Formula; System; Method; Remark; Result
amorphous SiOCN network in which 11% of the atoms are hydrogen (simulation cell Si40O40N18C10H14); reaction Si-N + HBr → Si-Br + H-N of one molecule with one Si-N bond, at one 1.69 Å bond picked for a low transition state, with the attacked Si bonded to 2 O and 2 N, and the leaving N to 1 H and 2 Si at angles of 117° and 135° to the bond, before the molecule comes; r2SCAN+rVV10; the glass is a bond-switching model; "Bader effective charge of the Si being attacked 3.18 e; AIM charge on the departing nitrogen atom -1.97 e"
amorphous SiOₓ with x = 1.75 (modelled as Si40O70); reaction Si-Si + NH3 → Si-NH2 + H-Si of one molecule with one Si-Si bond, at one 2.3 Å bond picked for a low product, with the attacked Si bonded to 3 O and 1 Si, and the leaving Si to 3 O and 1 Si at angles of 110°, 110° and 111° to the bond, in the product; r2SCAN+rVV10; the glass is a bond-switching model; "Bader effective charge of the Si being attacked 3.24 e; AIM charge on the departing silicon atom 3.12 e; Bader charge of the molecule-derived N -1.70 e; QTAIM charge of the transferred H atom -0.66 e"